First-principles data

Q: What does GGA-PBEsol give for interstitial O at the asymmetric 61.9° grain boundary (1 -5 5)/(-7 -1 1) (Σ17) in bcc Mo (site ranked 19 of 60 from the most stable by a learned potential, 0.71 solute atoms per nm²) (remark: not checked against measurements)?
A: The segregation energy, E_seg = E(segregated) − E(most stable site in bulk Mo) is -1.74 eV.